First-principles data

formula	space group	theory	enthalpy of formation [eV/atom]
Li10Fe9O19	P-1	r²SCAN+U	-1.93
ordered HfSb0.5As0.5	P-4m2, no. 115	r2SCAN	-0.18
As4O15V3	P1, no. 1	r²SCAN+U	-1.77
As2AuK5	P6_3/mmc, no. 194	r²SCAN+rVV10	-0.55
CdCsP	P-6m2, no. 187	r2SCAN	-0.46
LiN2Nb	P2/c, no. 13	r²SCAN+rVV10	-1.15
Ca2P2Se6	R-3, no. 148	r²SCAN+rVV10	-1.02
Lu2O2S	P-3m1, no. 164	HSE06	-3.30